formula & case & functional & remark & Al 2p BE (vs. E$_F$, calibrated to one measured line) [eV] \\
\hline
Mo(110)/a-Al$_2$O$_3$/Mo(110) (+6.2 O/nm²) & Al atom (bonded to 4 O at 1.77 to 1.88 Å; 2.6 Å from the defect's centre; 2.5 Å into the amorphous Al2O3 from the electrode's outer plane) at H on O's site (1.0 Å outside the electrode's outer plane) in a stack & r2SCAN ΔSCF & atoms' shifts narrowly missed their lab check; one small model of the interface; the stack has a lower, rebuilt form; the oxide's binding energies are probably too high & 74.43 \\